First-principles data

Within DFT-r2SCAN, Ti10C9 (space group #15) is found to have an average volume per atom of 10.7 Å³/atom.
KPaS2 (space group R-3m) was studied in r2SCAN+rVV10, where its real part of the dielectric constant at a wavelength of 633 nm equals 1.5 and its imaginary part of the dielectric constant at a wavelength of 633 nm equals 5.7.
C15H13FN2O (space group #5) was studied in r2SCAN+rVV10, where its nearest-neighbour bond length d(H–N) equals 1.01 Å, its nearest-neighbour bond length d(C–H) equals 1.08 Å, its nearest-neighbour bond length d(C–O) equals 1.24 Å, its nearest-neighbour bond length d(C–N) equals 1.28 Å, its nearest-neighbour bond length d(C–F) equals 1.35 Å and its C–C nearest-neighbor distance equals 1.38 Å.
Pd2Pt5In (space group #55) was studied in DFT-r2SCAN, where its real part of the dielectric constant at a wavelength of 633 nm equals -15 and its imaginary part of the dielectric constant at a wavelength of 633 nm equals 22.
Within r2SCAN+U, Na2SrUBr8 (space group #10) is found to have a μ_0M of 0.055 T.
Within DFT-r2SCAN, Ti2FePd9 (space group #123) is found to have a ⟨q_Bader⟩(Ti) of 1.59 e, a ⟨q_Bader⟩(Fe) of 0.83 e and a ⟨q_Bader⟩(Pd) of -0.45 e.
Zr2W4Al3C3 (space group #15) was studied in DFT-r2SCAN, where its single-crystal elastic constant C11 equals 381 GPa, its single-crystal elastic constant C12 equals 87.9 GPa, its single-crystal elastic constant C13 equals 135 GPa, its single-crystal elastic constant C22 equals 362 GPa, its single-crystal elastic constant C23 equals 136 GPa and its single-crystal elastic constant C33 equals 377 GPa.
Within DFT-r2SCAN, MgHf4GaC2 (space group #187) is found to have an Im ε_inter at ħω = 0.5 eV of 34, an Im ε_inter at ħω = 0.75 eV of 34, an Im ε_inter at ħω = 1 eV of 24, an Im ε_inter at ħω = 1.25 eV of 18, an Im ε_inter at ħω = 1.5 eV of 19 and an Im ε_inter at ħω = 2 eV of 12.